[DFT (PBEsol)] PtSnS2Se2, bismuth-on-selenium substitution in a sheet, 8.33% Bi: out-of-plane distance between the outermost atoms = 3.297 angstrom, mean dopant-site bond length (CN = 3) = 2.832 angstrom, change in the in-plane area per atom = 0.644 %
[LAK] trigonal Al2GaAsSb2(11-20) surface (space group P3m1, no. 156), 4.3 Å film: computed E_gap = 1.82 eV